We ran r2SCAN+rVV10//rev-vdW-DF2 on the reaction Rh(EtCp)(cod)* → Rh(cyclo[C(CHCH3)CHCHCHCH])(cod)* + H* on Rh(211) (cod: 1,5-cyclooctadiene) (remark: this method puts whole depositions too far uphill; an adsorbate's ring lies on the surface, and has nearly left its metal; a bond is so stretched that an adsorbate may be little more than its pieces; the slab's lower magnetic state isn't used) and found that its ΔE of reaction with adsorbates at infinite separation is -1.32 eV.